Computed values

Compound; Space group; System; Method; Remark; Result; measured
Pt; I4/mmm; (110) face, 21.3 Å thin film; PBEsol; -; electron work function 5.7 eV; Pt (Fm-3m): work function 5.84 eV (single crystal, (110) face, field emission)
KHO; P21/c; Cu_i^{0}, 24-site supercell, all Δμ = 0 relative to the elemental phases; r2SCAN+D3(BJ); -; formation energy E_f 3.9 eV; -
Ir3Ni; P-6m2; neutral Ni-on-Ir antisite (next to 9 Ir and 3 Ni), 36-atom cell, Ir-rich; vdW-DF2; doubtful: it includes the strain energy of another functional's geometry; formation energy E_f -1.6 eV; -
Mg3SeS2; Pm; -; HSE06; -; "mean nearest-neighbour (NN) distance of selenium for a coordination number of 4 2.547 Å; mean nearest-neighbour (NN) distance of sulfur for a coordination number of 4 2.463 Å"; -
Li4CaSb2; R-3m; (10-11) face, 7.9 Å thin film; HISS+SOC; -; electron affinity χ 1.5 eV; -
MgZr3Sc3Sn; Pm; -; AM05; doubtful: it includes the strain energy of another functional's geometry; heat of formation -0.2 eV/atom; -
HfAl; -; (110) film, about 12 Å thick, with Ta for the outermost Hf; PBEsol; -; mean density of states in a window of roughly ±0.2 eV centred on E_F 0.692 states/eV per atom; -
HfIrSn; -; (110) film, about 9 Å thick, with Co for the outermost Ir; PBEsol+DMFT; -; "largest paramagnetic-state d-shell local moment at long times 0.247 μ_B; largest instantaneous d-shell moment m_inst 1.412 μ_B; m*/m_band 1.167"; -
Pd4Ni4Pt; I4/mmm; -; HSE06; -; theoretical VBM–CBM gap 0.0 eV; -
Pb7S2Se3Te2; P-1; Cl_Se (site 1 of 2), sublattice concentration 1/6; BEEF-vdW; -; "theoretical maximum gap around the Fermi energy 0.565 eV; theoretical energy gap between occupied and unoccupied states 0.000 eV"; -
Cs2CuMnCl6; I4/mmm; -; r2SCAN; -; "cell length a 7.211 Å; unit-cell parameter c 9.935 Å; density 3.838 g cm⁻³; ⟨d_NN⟩ 2.587 Å; average nearest-neighbor distance for chlorine atoms 2.350 Å"; -
ZnO; P3m1; O_i^{0}, 30-site supercell; HSE06; -; "theoretical maximum gap around the Fermi energy 2.496 eV; theoretical energy gap between occupied and unoccupied states 2.496 eV"; undoped ZnO (P63mc): band gap 3.4 eV (0 K)